Q: What does PBE give for GaSc₂InN₄ (space group I4/mmm, tetragonal)?
A: The formation energy is -0.8 eV per atom.

Q: What does MACE-MPA-0+D3(BJ) (machine-learned potential) give for ordered GaSe₀.₅S₀.₅ (space group P3̄m1, trigonal)?
A: The formation energy is -0.7 eV per atom.

Q: What does PBE give for ferroelectric orthorhombic ZrO₂?
A: The calculated band gap is 3.8 eV.
In the lab, ZrO2 (phase not stated) shows a band gap of 5.8 eV.

Q: What does PET-OMat-S (machine-learned potential) give for Hf₃Ti₃Al₆C₁₀ (space group P3̄m1, trigonal)?
A: The volume is 11 Å³ per atom.

Task: estimate the PBEsol result for HfSO5 (space group Pnma) (remark: doubtful: it includes the strain energy of another functional's geometry).
Answer: formation energy -2.3 eV per atom

Q: What does PBEsol give for In₃AlN₃As (space group P3m1, trigonal)?
A: The density of states within about 0.2 eV of the Fermi level is 0.167 states/eV per atom.

Task: estimate the PBE result for TaNbCN (space group P3m1) (+2.4% biaxial strain in the (11-20) plane).
Answer: density of states within about 0.2 eV of the Fermi level 0.600 states/eV per atom

Q: What does PBE give for Ga₇P₆As (space group Imm2, orthorhombic) (under uniaxial strain of -2% in the [100] direction)?
A: The lattice constant a is 3.840 Å, the lattice constant b is 27.42 Å, the lattice constant c is 5.579 Å, the density is 4.233 g/cm³, the mean distance to the nearest neighbour is 2.379 Å and the shortest distance from Ga to its first shell of neighbours is 2.370 Å.